DFT results

orthorhombic Ta3W2Mo [Cmmm]
functional: r2SCAN
longest W–neighbour distance in the first coordination sphere: 2.802 angstrom

orthorhombic ordered W0.6Mo0.4 [Fmmm], -0.75% uniaxial strain along [001]
functional: r2SCAN
longest W–neighbour distance in the first coordination sphere: 2.753 angstrom
average lateral strain: 0.229 %

W2VS3Se3 [Cm], +3% biaxial strain in the (100) plane
functional: r2SCAN+D3(BJ)
longest W–neighbour distance in the first coordination sphere: 2.541 angstrom
lattice strain perpendicular to the (100) planes: -1.551 %

monoclinic bismuth tungstate [C2/m], -3% uniaxial strain along [010]
functional: r2SCAN
longest W–neighbour distance in the first coordination sphere: 2.235 angstrom
average lateral strain: 1.204 %

monoclinic ZrWS3Se [Pm], +3% uniaxial strain along [001]
functional: r2SCAN+rVV10
longest W–neighbour distance in the first coordination sphere: 2.571 angstrom
average lateral strain: -0.586 %

orthorhombic TiWMoCo [Imm2]
functional: PBEsol
longest W–neighbour distance in the first coordination sphere: 3.130 angstrom

W6Mo3Cr3C7N5 [P1], +0.5% biaxial strain in the (001) plane
functional: r2SCAN
longest W–neighbour distance in the first coordination sphere: 2.257 angstrom
lattice strain perpendicular to the (001) planes: -0.229 %

orthorhombic TaW3Mo4Ru4Pt4 [Immm], -1.5% biaxial strain in the (001) plane
functional: r2SCAN
longest W–neighbour distance in the first coordination sphere: 2.771 angstrom
lattice strain perpendicular to the (001) planes: 1.346 %

orthorhombic WNi2Si3 [Pmc21]
functional: r2SCAN
longest W–neighbour distance in the first coordination sphere: 2.859 angstrom

orthorhombic tungsten trioxide [Pbcn], -3% biaxial strain in the (001) plane
functional: HSE06
longest W–neighbour distance in the first coordination sphere: 2.177 angstrom

orthorhombic W2RuCo5 [Amm2]
functional: r2SCAN
longest W–neighbour distance in the first coordination sphere: 2.645 angstrom

monoclinic Sr2W3O8 [C2/m], -2.4% biaxial strain in the (010) plane
functional: r2SCAN
longest W–neighbour distance in the first coordination sphere: 2.133 angstrom
lattice strain perpendicular to the (010) planes: 1.901 %